First-principles data

According to HSE12, Co4FePtNi12 (P-1) has a calculated band gap of 0.0 eV.